First-principles data

| Crystal | Functional | Binding energy [eV] | Log10 of the threshold drift in mV | Log10 of the gate leakage in A/cm² | Log10 of the telegraph noise in µV |
|---|---|---|---|---|---|
| three-coordinate F in the HfO2 layer of a HfO2 (2 nm)/SiO2 (1 nm) gate stack with an interface dipole of +0.2 V | r2SCAN (Freysoldt) | 0.000 | -1.03 | -2.03 | 1.76 |